HSE06 hybrid DFT run on an O vacancy with added OH near the interface of SiO2 on Si0.75Ge0.25(001) strained to Si, 0.3 Å into the Si0.75Ge0.25 from interface 1 (remark: one site in one model; a lower structure may be missing; not checked against measurements) finished: binding energy (positive if bound) relative to a free OH radical (Fermi level at the VBM of Si0.75Ge0.25) = 4.57 eV, binding energy (positive if bound) relative to a free OH radical (Fermi level at mid-gap of Si0.75Ge0.25) = 4.11 eV, binding energy (positive if bound) relative to a free OH radical (Fermi level at the CBM of Si0.75Ge0.25) = 3.65 eV